Computed values

We ran DFT (LDA) on monoclinic Rb1 Sc5 Se4 Te4 (space group Cm) (remark: doubtful) and found that its electron effective mass m* is 0.54 mₑ.

When the orthorhombic Eu1 Ni1 Si2(001) surface (space group Cmcm) (8.0 Å thick film) is calculated with DFT (r2SCAN) (remark: not the ground state), the work function Φ is 3.9 eV.

When Mg2Cu5Ga4 (space group Fmmm) is calculated with SOGGA, the density of electronic states g(E) within roughly 0.4 eV on either side of the Fermi level is 0.273 states/eV per atom.

When the orthorhombic Co7 Rh3(110) surface (space group Amm2) (3.9 Å thick film) is calculated with hybrid DFT (HSE06), the work function Φ is 4.2 eV.

When the (110) surface of Ca2PtPd (space group Fm-3m) (9.7 Å film) is calculated with HSEsol, the computed bandgap is 0.0 eV.

We ran DFT (PBEsol) on monoclinic Ba1 Pd2 Sr1 Zn2 (space group C2/m) and found that its average volume per atom is 24 A^3/atom.

We ran DFT (r2SCAN) on Fe incorporated on the Co sublattice (site 1 of 2) in tetragonal Al2 Co2 Ir1 Rh1 Ti2 (space group P-4m2) (substituted fraction x = 1/8) and found that its energy of substitution is 0.6 eV.

We ran DFT (r2SCAN) on a (010) thin film of Ag1 Fe1 Y3 (~8 Å thick, indexed on the ordered crystal's axes) and found that its computed bandgap is 0.0 eV.

When Sb2Se2Te (space group C2/m) is calculated with r2SCAN+D3(BJ), the isotropic shear modulus μ (Hill approximation) is 21.38 GPa, the Young's modulus E in the Hill approximation is 53.06 GPa and the isotropic Poisson ratio (VRH) is 0.241.

We ran DFT (r2SCAN) on tetragonal Ag8 Sc1 (space group I4/mmm) and found that its E_f is -0.1 eV/atom.

When Se incorporated on the S sublattice (site 2 of 3) in wurtzstannite Cu2HgGeS4 (substituted fraction x = 1/16) is calculated with hybrid DFT (HSE06), the computed max. energy gap near EF is 1.177 eV and the computed highest occupied to lowest unoccupied eigenvalue gap is 1.177 eV. Measurements on undoped Cu2HgGeS4 (high-temperature orthorhombic, Pmn21) find a band gap of 1.6 eV.

When the monoclinic Hg1 S1 Se1 Zn1(010) surface (space group Pm) (14.1 Å thick film) is calculated with hybrid DFT (HSE06), the computed smallest valence-to-conduction band gap at the same k-point is 1.781 eV.

When Hf incorporated on the Ti sublattice (site 1 of 4) in rhombohedral Ge1 Pt2 Si1 Ti2 (space group R3m) (8.33% Hf doping) is calculated with HISS, the computed max. energy gap near EF is 1.810 eV and the computed highest occupied to lowest unoccupied eigenvalue gap is 1.810 eV.

When a neutral vacant Ti site (next to 4 Mo, 4 Pt and 6 Ti) in tetragonal Mo2 Pt1 Ti3 (space group P4/mmm) (24-atom host supercell) is calculated with hybrid DFT (HSE06), the density of electronic states g(E) within roughly 0.4 eV on either side of the Fermi level is 0.820 states/eV per atom.

When a neutral Li interstitial in orthorhombic Ga7 In1 Sb8 (space group Pmm2) (32-atom supercell, referenced to the pure elements) is calculated with hybrid DFT (HSE06) (remark: doubtful: it includes the strain energy of another functional's geometry), the defect formation energy is 0.2 eV.

When the (110) surface of BaSr3Pd (space group Cmc21) (22.2 Å film) is calculated with DFT (PBEsol), the work function Φ is 2.3 eV.